Calculated properties

crystal & symmetry & system & theory & remark & result \\
\hline
ZrCd & P4/nmm & r2SCAN-optimized geometry & r²SCAN + Boltzmann transport with a constant mean free path & this method missed its lab check; a component's sign depends on the scattering that is assumed & weak-field ordinary Hall coefficient at 295 K with the magnetic field along the a axis 4.01 ×10⁻¹⁰ m³/C; low-field ordinary Hall coeff. (295 K, B ∥ c, n-type negative) -0.188 ×10⁻¹⁰ m³/C; directional mean of the ordinary Hall coefficient for ω$_{cτ}$ ≪ 1 at 295 K (R$_{H}$ < 0 for electrons) 2.61 ×10⁻¹⁰ m³/C \\
gamma-ZrH & P4$_{2}$/mmc & r2SCAN-optimized geometry & LAK + Boltzmann transport with a constant mean free path & the same calculation in r2SCAN missed its lab check; the mean Hall coefficient's sign depends on the scattering that is assumed; so anisotropic that a polycrystal's value can lie far from the mean & weak-field ordinary Hall coefficient at 295 K with the magnetic field along the a axis -0.851 ×10⁻¹⁰ m³/C; low-field ordinary Hall coeff. (295 K, B ∥ c, n-type negative) 0.821 ×10⁻¹⁰ m³/C; directional mean of the ordinary Hall coefficient for ω$_{cτ}$ ≪ 1 at 295 K (R$_{H}$ < 0 for electrons) -0.294 ×10⁻¹⁰ m³/C \\
CrB$_{4}$ & Immm & relaxed using the r2SCAN functional, a the shortest axis and c the longest & PBEsol + Boltzmann transport with a constant mean free path & the same calculation in r2SCAN missed its lab check; the lattice has imaginary phonons at 295 K in one or more functionals; so anisotropic that a polycrystal's value can lie far from the mean & weak-field ordinary Hall coefficient at 295 K with the magnetic field along the a axis 4.35 ×10⁻¹⁰ m³/C; normal Hall coefficient at 295 K (low field along b, negative for n-type conduction) -5.03 ×10⁻¹⁰ m³/C; low-field ordinary Hall coeff. (295 K, B ∥ c, n-type negative) -15.1 ×10⁻¹⁰ m³/C; directional mean of the ordinary Hall coefficient for ω$_{cτ}$ ≪ 1 at 295 K (R$_{H}$ < 0 for electrons) -5.26 ×10⁻¹⁰ m³/C \\
HfSb & Cmcm & relaxed using the r2SCAN functional, a the shortest axis and c the longest & LAK + Boltzmann transport with a constant relaxation time & the same calculation in r2SCAN missed its lab check on Hall coefficients for a constant mean free path; the mean Hall coefficient's sign depends on the scattering that is assumed & weak-field ordinary Hall coefficient at 295 K with the magnetic field along the a axis -4.42 ×10⁻¹⁰ m³/C; normal Hall coefficient at 295 K (low field along b, negative for n-type conduction) 5.64 ×10⁻¹⁰ m³/C; low-field ordinary Hall coeff. (295 K, B ∥ c, n-type negative) -3.48 ×10⁻¹⁰ m³/C; directional mean of the ordinary Hall coefficient for ω$_{cτ}$ ≪ 1 at 295 K (R$_{H}$ < 0 for electrons) -0.752 ×10⁻¹⁰ m³/C \\
CaNiGeH & P4/nmm & r2SCAN-optimized geometry & LAK + Boltzmann transport with a constant relaxation time & the same calculation in r2SCAN missed its lab check on Hall coefficients for a constant mean free path; so anisotropic that a polycrystal's value can lie far from the mean & weak-field ordinary Hall coefficient at 295 K with the magnetic field along the a axis 2.16 ×10⁻¹⁰ m³/C; low-field ordinary Hall coeff. (295 K, B ∥ c, n-type negative) -0.974 ×10⁻¹⁰ m³/C; directional mean of the ordinary Hall coefficient for ω$_{cτ}$ ≪ 1 at 295 K (R$_{H}$ < 0 for electrons) 1.11 ×10⁻¹⁰ m³/C \\
YAl$_{2}$Si$_{2}$ & P$\bar{3}$m1 & r2SCAN-optimized geometry & r²SCAN + Boltzmann transport with a constant mean free path & this method missed its lab check; so anisotropic that a polycrystal's value can lie far from the mean & weak-field ordinary Hall coefficient at 295 K with the magnetic field along the a axis -7.70 ×10⁻¹⁰ m³/C; low-field ordinary Hall coeff. (295 K, B ∥ c, n-type negative) -2.43 ×10⁻¹⁰ m³/C; directional mean of the ordinary Hall coefficient for ω$_{cτ}$ ≪ 1 at 295 K (R$_{H}$ < 0 for electrons) -5.94 ×10⁻¹⁰ m³/C \\
MgAuGa & P$\bar{6}$2m & r2SCAN-optimized geometry & r²SCAN with spin–orbit coupling + Boltzmann transport with a constant mean free path & the same calculation in r2SCAN missed its lab check; the mean Hall coefficient's sign depends on the scattering that is assumed & weak-field ordinary Hall coefficient at 295 K with the magnetic field along the a axis -0.039 ×10⁻¹⁰ m³/C; low-field ordinary Hall coeff. (295 K, B ∥ c, n-type negative) 2.45 ×10⁻¹⁰ m³/C; directional mean of the ordinary Hall coefficient for ω$_{cτ}$ ≪ 1 at 295 K (R$_{H}$ < 0 for electrons) 0.790 ×10⁻¹⁰ m³/C \\
NbNiB & Cmcm & axis convention c < a < b & r²SCAN + Boltzmann transport with electron-phonon scattering & this method missed its lab check on Hall coefficients for a constant mean free path; so anisotropic that a polycrystal's value can lie far from the mean & weak-field ordinary Hall coefficient at 295 K with the magnetic field along the a axis 2.20 ×10⁻¹⁰ m³/C; normal Hall coefficient at 295 K (low field along b, negative for n-type conduction) -0.678 ×10⁻¹⁰ m³/C; low-field ordinary Hall coeff. (295 K, B ∥ c, n-type negative) 1.16 ×10⁻¹⁰ m³/C; directional mean of the ordinary Hall coefficient for ω$_{cτ}$ ≪ 1 at 295 K (R$_{H}$ < 0 for electrons) 0.893 ×10⁻¹⁰ m³/C; phonon-limited μ$_{H}$ at 295 K (from directional averages) 3.3 cm²/Vs \\
YRuGa$_{3}$ & Pm$\bar{3}$m & r2SCAN-optimized geometry & r²SCAN + Boltzmann transport with a constant mean free path & this method missed its lab check; the mean Hall coefficient's sign depends on the scattering that is assumed; the bands' parts of the mean Hall coefficient nearly cancel, so unequal scattering could change even its sign & ordinary Hall coefficient for ω$_{cτ}$ ≪ 1 at 295 K (R$_{H}$ < 0 for electrons) 2.44 ×10⁻¹⁰ m³/C \\
IrGe & Pnma & r2SCAN structure, axes b < a < c & r²SCAN + Boltzmann transport with a constant relaxation time & this method missed its lab check on Hall coefficients for a constant mean free path; so anisotropic that a polycrystal's value can lie far from the mean & weak-field ordinary Hall coefficient at 295 K with the magnetic field along the a axis 1.01 ×10⁻¹⁰ m³/C; normal Hall coefficient at 295 K (low field along b, negative for n-type conduction) 0.133 ×10⁻¹⁰ m³/C; low-field ordinary Hall coeff. (295 K, B ∥ c, n-type negative) 1.56 ×10⁻¹⁰ m³/C; directional mean of the ordinary Hall coefficient for ω$_{cτ}$ ≪ 1 at 295 K (R$_{H}$ < 0 for electrons) 0.902 ×10⁻¹⁰ m³/C \\
BaMg2Sn2 & P4/nmm & r2SCAN structure & LAK + Boltzmann transport with a constant relaxation time & the same calculation in r2SCAN missed its lab check on Hall coefficients for a constant mean free path; a component's sign depends on the scattering that is assumed; may not be converged; so anisotropic that a polycrystal's value can lie far from the mean & weak-field ordinary Hall coefficient at 295 K with the magnetic field along the a axis 16.4 ×10⁻¹⁰ m³/C; low-field ordinary Hall coeff. (295 K, B ∥ c, n-type negative) 0.101 ×10⁻¹⁰ m³/C; directional mean of the ordinary Hall coefficient for ω$_{cτ}$ ≪ 1 at 295 K (R$_{H}$ < 0 for electrons) 11.0 ×10⁻¹⁰ m³/C \\
Zr2CuGe4 & Cmcm & r2SCAN structure, axes c < a < b & r²SCAN with spin–orbit coupling + Boltzmann transport with a constant mean free path & the same calculation in r2SCAN missed its lab check; so anisotropic that a polycrystal's value can lie far from the mean & weak-field ordinary Hall coefficient at 295 K with the magnetic field along the a axis 11.5 ×10⁻¹⁰ m³/C; normal Hall coefficient at 295 K (low field along b, negative for n-type conduction) 2.74 ×10⁻¹⁰ m³/C; low-field ordinary Hall coeff. (295 K, B ∥ c, n-type negative) 12.5 ×10⁻¹⁰ m³/C; directional mean of the ordinary Hall coefficient for ω$_{cτ}$ ≪ 1 at 295 K (R$_{H}$ < 0 for electrons) 8.92 ×10⁻¹⁰ m³/C \\
Pd$_{5}$HgAs & P4/mmm & r2SCAN-optimized geometry & LAK + Boltzmann transport with a constant mean free path & the same calculation in r2SCAN missed its lab check; a component's sign depends on the scattering that is assumed & weak-field ordinary Hall coefficient at 295 K with the magnetic field along the a axis 2.28 ×10⁻¹⁰ m³/C; low-field ordinary Hall coeff. (295 K, B ∥ c, n-type negative) 1.70 ×10⁻¹⁰ m³/C; directional mean of the ordinary Hall coefficient for ω$_{cτ}$ ≪ 1 at 295 K (R$_{H}$ < 0 for electrons) 2.08 ×10⁻¹⁰ m³/C \\
TaNi$_{2}$Te$_{2}$ & Pnma & structure optimized with r2SCAN, axes chosen so that c > a > b & PBEsol + Boltzmann transport with a constant mean free path & the same calculation in r2SCAN missed its lab check; without dispersion, so weakly bound layers or chains may lie too far apart; the mean Hall coefficient's sign depends on the scattering that is assumed; so anisotropic that a polycrystal's value can lie far from the mean; numerically unsure, as it hardly conducts in one direction & weak-field ordinary Hall coefficient at 295 K with the magnetic field along the a axis 6.68 ×10⁻¹⁰ m³/C; normal Hall coefficient at 295 K (low field along b, negative for n-type conduction) -15.0 ×10⁻¹⁰ m³/C; low-field ordinary Hall coeff. (295 K, B ∥ c, n-type negative) 5.81 ×10⁻¹⁰ m³/C; directional mean of the ordinary Hall coefficient for ω$_{cτ}$ ≪ 1 at 295 K (R$_{H}$ < 0 for electrons) -0.826 ×10⁻¹⁰ m³/C \\
LuB$_{12}$ & Fm$\bar{3}$m & r2SCAN-optimized geometry & r²SCAN with spin–orbit coupling + Boltzmann transport with a constant relaxation time & the same calculation in r2SCAN missed its lab check on Hall coefficients for a constant mean free path & ordinary Hall coefficient for ω$_{cτ}$ ≪ 1 at 295 K (R$_{H}$ < 0 for electrons) -4.45 ×10⁻¹⁰ m³/C \\
LuTl3 & Pm-3m & r2SCAN structure & LAK + Boltzmann transport with a constant mean free path & the same calculation in r2SCAN missed its lab check & ordinary Hall coefficient for ω$_{cτ}$ ≪ 1 at 295 K (R$_{H}$ < 0 for electrons) -0.107 ×10⁻¹⁰ m³/C \\
ZrRhGe & Pnma & structure optimized with r2SCAN, axes chosen so that c > a > b & LAK + Boltzmann transport with a constant relaxation time & the same calculation in r2SCAN missed its lab check on Hall coefficients for a constant mean free path & weak-field ordinary Hall coefficient at 295 K with the magnetic field along the a axis -0.758 ×10⁻¹⁰ m³/C; normal Hall coefficient at 295 K (low field along b, negative for n-type conduction) 2.29 ×10⁻¹⁰ m³/C; low-field ordinary Hall coeff. (295 K, B ∥ c, n-type negative) 1.44 ×10⁻¹⁰ m³/C; directional mean of the ordinary Hall coefficient for ω$_{cτ}$ ≪ 1 at 295 K (R$_{H}$ < 0 for electrons) 0.993 ×10⁻¹⁰ m³/C \\
Pd5InSe & P4/mmm & r2SCAN structure & r²SCAN + Boltzmann transport with a constant relaxation time & this method missed its lab check on Hall coefficients for a constant mean free path & weak-field ordinary Hall coefficient at 295 K with the magnetic field along the a axis -0.835 ×10⁻¹⁰ m³/C; low-field ordinary Hall coeff. (295 K, B ∥ c, n-type negative) -2.46 ×10⁻¹⁰ m³/C; directional mean of the ordinary Hall coefficient for ω$_{cτ}$ ≪ 1 at 295 K (R$_{H}$ < 0 for electrons) -1.38 ×10⁻¹⁰ m³/C \\
Ni2VGa & Fm-3m & r2SCAN structure & LAK + Boltzmann transport with a constant relaxation time & the same calculation in r2SCAN missed its lab check on Hall coefficients for a constant mean free path; the lattice has imaginary phonons at 295 K in one or more functionals & ordinary Hall coefficient for ω$_{cτ}$ ≪ 1 at 295 K (R$_{H}$ < 0 for electrons) 1.45 ×10⁻¹⁰ m³/C \\
D022 Al$_{3}$Ta & I4/mmm & - & RPBE + Boltzmann transport with electron-phonon scattering & the same calculation in r2SCAN missed its lab check on Hall coefficients for a constant mean free path; the functionals disagree on the Hall coefficient's sign & weak-field ordinary Hall coefficient at 295 K with the magnetic field along the a axis -38.5 ×10⁻¹⁰ m³/C; low-field ordinary Hall coeff. (295 K, B ∥ c, n-type negative) 75.8 ×10⁻¹⁰ m³/C; directional mean of the ordinary Hall coefficient for ω$_{cτ}$ ≪ 1 at 295 K (R$_{H}$ < 0 for electrons) -0.408 ×10⁻¹⁰ m³/C \\
C15 LaIr$_{2}$ & - & r2SCAN-optimized geometry & LAK + Boltzmann transport with a constant relaxation time & the same calculation in r2SCAN missed its lab check on Hall coefficients for a constant mean free path & ordinary Hall coefficient for ω$_{cτ}$ ≪ 1 at 295 K (R$_{H}$ < 0 for electrons) -11.3 ×10⁻¹⁰ m³/C \\
Ta2OsB2 & P4/mnc & r2SCAN structure & r²SCAN + Boltzmann transport with a constant relaxation time & this method missed its lab check on Hall coefficients for a constant mean free path; the mean Hall coefficient's sign depends on the scattering that is assumed & weak-field ordinary Hall coefficient at 295 K with the magnetic field along the a axis 2.67 ×10⁻¹⁰ m³/C; low-field ordinary Hall coeff. (295 K, B ∥ c, n-type negative) -7.72 ×10⁻¹⁰ m³/C; directional mean of the ordinary Hall coefficient for ω$_{cτ}$ ≪ 1 at 295 K (R$_{H}$ < 0 for electrons) -0.790 ×10⁻¹⁰ m³/C \\
Ca$_{4}$Ni$_{4}$Ge$_{3}$ & Cmcm & relaxed using the r2SCAN functional, a the shortest axis and c the longest & PBEsol + Boltzmann transport with a constant mean free path & the same calculation in r2SCAN missed its lab check; so anisotropic that a polycrystal's value can lie far from the mean & weak-field ordinary Hall coefficient at 295 K with the magnetic field along the a axis -21.5 ×10⁻¹⁰ m³/C; normal Hall coefficient at 295 K (low field along b, negative for n-type conduction) 0.304 ×10⁻¹⁰ m³/C; low-field ordinary Hall coeff. (295 K, B ∥ c, n-type negative) 6.38 ×10⁻¹⁰ m³/C; directional mean of the ordinary Hall coefficient for ω$_{cτ}$ ≪ 1 at 295 K (R$_{H}$ < 0 for electrons) -4.93 ×10⁻¹⁰ m³/C \\
La$_{10}$Si$_{8}$O$_{3}$ & P6/mmm & r2SCAN-optimized geometry & LAK + Boltzmann transport with a constant mean free path & the same calculation in r2SCAN missed its lab check & weak-field ordinary Hall coefficient at 295 K with the magnetic field along the a axis -1.32 ×10⁻¹⁰ m³/C; low-field ordinary Hall coeff. (295 K, B ∥ c, n-type negative) -7.25 ×10⁻¹⁰ m³/C; directional mean of the ordinary Hall coefficient for ω$_{cτ}$ ≪ 1 at 295 K (R$_{H}$ < 0 for electrons) -3.29 ×10⁻¹⁰ m³/C \\
Ca2Ir2Si & C2/c & r2SCAN structure, axes b < c < a & HSE06 + Boltzmann transport with a constant mean free path & the same calculation in r2SCAN missed its lab check; so anisotropic that a polycrystal's value can lie far from the mean & directional mean of the ordinary Hall coefficient for ω$_{cτ}$ ≪ 1 at 295 K (R$_{H}$ < 0 for electrons) 2.77 ×10⁻¹⁰ m³/C \\
Heusler Rh$_{2}$CuSn & - & r2SCAN-optimized geometry & LAK + Boltzmann transport with a constant relaxation time & the same calculation in r2SCAN missed its lab check on Hall coefficients for a constant mean free path & ordinary Hall coefficient for ω$_{cτ}$ ≪ 1 at 295 K (R$_{H}$ < 0 for electrons) 3.21 ×10⁻¹⁰ m³/C \\
La$_{3}$Ru$_{8}$B$_{6}$ & Fmmm & relaxed using the r2SCAN functional, a the shortest axis and c the longest & HSE06 + Boltzmann transport with a constant mean free path & the same calculation in r2SCAN missed its lab check; a component's sign depends on the scattering that is assumed & weak-field ordinary Hall coefficient at 295 K with the magnetic field along the a axis -2.00 ×10⁻¹⁰ m³/C; normal Hall coefficient at 295 K (low field along b, negative for n-type conduction) 0.377 ×10⁻¹⁰ m³/C; low-field ordinary Hall coeff. (295 K, B ∥ c, n-type negative) 0.102 ×10⁻¹⁰ m³/C; directional mean of the ordinary Hall coefficient for ω$_{cτ}$ ≪ 1 at 295 K (R$_{H}$ < 0 for electrons) -0.507 ×10⁻¹⁰ m³/C \\
NiSi & Pmmn & relaxed using the r2SCAN functional, a the shortest axis and c the longest & LAK + Boltzmann transport with a constant mean free path & the same calculation in r2SCAN missed its lab check; the mean Hall coefficient's sign depends on the scattering that is assumed & weak-field ordinary Hall coefficient at 295 K with the magnetic field along the a axis -1.40 ×10⁻¹⁰ m³/C; normal Hall coefficient at 295 K (low field along b, negative for n-type conduction) -3.95 ×10⁻¹⁰ m³/C; low-field ordinary Hall coeff. (295 K, B ∥ c, n-type negative) 0.180 ×10⁻¹⁰ m³/C; directional mean of the ordinary Hall coefficient for ω$_{cτ}$ ≪ 1 at 295 K (R$_{H}$ < 0 for electrons) -1.73 ×10⁻¹⁰ m³/C \\
delta′-Ti$_{2}$N & - & r2SCAN-optimized geometry & LAK + Boltzmann transport with a constant relaxation time & the same calculation in r2SCAN missed its lab check on Hall coefficients for a constant mean free path; the mean Hall coefficient's sign depends on the scattering that is assumed & weak-field ordinary Hall coefficient at 295 K with the magnetic field along the a axis -1.37 ×10⁻¹⁰ m³/C; low-field ordinary Hall coeff. (295 K, B ∥ c, n-type negative) 0.246 ×10⁻¹⁰ m³/C; directional mean of the ordinary Hall coefficient for ω$_{cτ}$ ≪ 1 at 295 K (R$_{H}$ < 0 for electrons) -0.831 ×10⁻¹⁰ m³/C \\
TaSe$_{3}$ & P2$_{1}$/m & structure optimized with r2SCAN, axes chosen so that c > a > b & r²SCAN + Boltzmann transport with a constant relaxation time & this method missed its lab check on Hall coefficients for a constant mean free path; without dispersion, so weakly bound layers or chains may lie too far apart; the mean Hall coefficient's sign depends on the scattering that is assumed; so anisotropic that a polycrystal's value can lie far from the mean & directional mean of the ordinary Hall coefficient for ω$_{cτ}$ ≪ 1 at 295 K (R$_{H}$ < 0 for electrons) -0.107 ×10⁻¹⁰ m³/C \\
YPt$_{2}$In & P6$_{3}$/mmc & r2SCAN-optimized geometry & PBEsol + Boltzmann transport with a constant mean free path & the same calculation in r2SCAN missed its lab check; the mean Hall coefficient's sign depends on the scattering that is assumed & weak-field ordinary Hall coefficient at 295 K with the magnetic field along the a axis -2.20 ×10⁻¹⁰ m³/C; low-field ordinary Hall coeff. (295 K, B ∥ c, n-type negative) -0.765 ×10⁻¹⁰ m³/C; directional mean of the ordinary Hall coefficient for ω$_{cτ}$ ≪ 1 at 295 K (R$_{H}$ < 0 for electrons) -1.72 ×10⁻¹⁰ m³/C \\
YAu3 & Pmmn & r2SCAN structure, axes a < c < b & PBEsol + Boltzmann transport with a constant mean free path & the same calculation in r2SCAN missed its lab check; the mean Hall coefficient's sign depends on the scattering that is assumed & weak-field ordinary Hall coefficient at 295 K with the magnetic field along the a axis -0.680 ×10⁻¹⁰ m³/C; normal Hall coefficient at 295 K (low field along b, negative for n-type conduction) 0.481 ×10⁻¹⁰ m³/C; low-field ordinary Hall coeff. (295 K, B ∥ c, n-type negative) 3.06 ×10⁻¹⁰ m³/C; directional mean of the ordinary Hall coefficient for ω$_{cτ}$ ≪ 1 at 295 K (R$_{H}$ < 0 for electrons) 0.953 ×10⁻¹⁰ m³/C \\